Crystal & Symmetry & Case & Functional & Nearest-neighbour distance d$_{NN}$ of Cr (neighbour: N), charge 0 [Å] & Displacement of Cr from the lattice site in charge state 0 [Å] & Nearest-neighbour distance d$_{NN}$ of Cr (neighbour: N), charge -1 [Å] & Displacement of Cr from the lattice site in charge state -1 [Å] & Nearest-neighbour distance d$_{NN}$ of Cr (neighbour: N), charge -2 [Å] & Displacement of Cr from the lattice site in charge state -2 [Å] \\
\hline
ordered Ga$_{0.125}$Al$_{0.875}$N & #8 & chromium-for-gallium substitution, alloy with an ordered atomic arrangement & DFT-r2SCAN & 1.96 & 0.07 & 2.02 & 0.04 & 2.09 & 0.13 \\